- H-covered Si(001)-2×1 with unrebonded SB steps, reaction Si2H6(g) + H* → Si2H5* + H2(g) (exchange with a surface group; the molecule's Si atom gives one of its own H atoms to the leaving group, and takes the surface's) at a surface Si atom at a step's edge, 4.73 nm² surface cell: ωB97M-V//r²SCAN+rVV10 with a CCSD(T) cluster correction (remark: not checked against measurements) adsorption energy before reaction (negative if bound) -0.39 eV, reaction energy (from the separated reactants to the separated products) -0.18 eV, reaction energy (from the separated reactants to the adsorbed products, before desorption) -0.21 eV, desorption energy of the gaseous product 0.03 eV
- α-cristobalite SiO2(101) at a hydroxyl coverage of 4.9 nm⁻² (one OH per silanol Si), reaction O-H* + TiI4 → O-TiI3* + HI (first ligand exchange), 1.63 nm² supercell: HSE06-D3(BJ)//r²SCAN+rVV10 (remark: not checked against measurements) adsorption energy before reaction (negative if bound) -1.00 eV, reaction energy (from the separated reactants to the separated products) -0.56 eV, reaction energy (from the separated reactants to the separated products, at the best site found) -0.64 eV, reaction energy (from the separated reactants to the adsorbed products, before desorption) -1.07 eV, desorption energy of the gaseous product 0.52 eV